DFT results

Boltzmann equation in r2SCAN, with Cd's mass set to 24.3 run on Cd3MnTe4 in Pmm2, temperature: 300, mass of: Cd, mass: 24.3 (remark: without scattering by spins) finished: directionally averaged κL at room temperature from the r2SCAN phonon BTE with one element's mass altered = 8.64 W m-1 K-1, lattice thermal conductivity along the most conductive direction at room temperature (BTE, r2SCAN, atomic mass of one element changed) = 8.81 W m-1 K-1, lattice thermal conductivity along the least conductive direction at room temperature (BTE, r2SCAN, one element's atomic mass modified) = 8.34 W m-1 K-1, lattice thermal conductivity anisotropy κ_max/κ_min at room temperature with one element's mass changed (BTE, r2SCAN) = 1.06, κ_lat (avg., isotopically pure, 300 K, r2SCAN-BTE, mass of one element modified) = 8.81 W m-1 K-1, κL along a at room temperature (BTE, r2SCAN, one element's mass modified) = 8.81 W m-1 K-1